compound & system & functional & remark & E$_a$ from the adsorbed reactant [eV] \\
\hline
elementary step CHCHC* + * → CHC* + CH* on Ru(10$\bar{1}$5) & - & rev-vdW-DF2 & this method missed its lab check & 1.29 \\
reaction cyclo[C(CH2CH3)CH2CH2CHCH]* → EtCpH* + H* on Mo(110) & EtCpH: 1-ethylcyclopentadiene & rev-vdW-DF2 & this method missed its lab check & 0.19 \\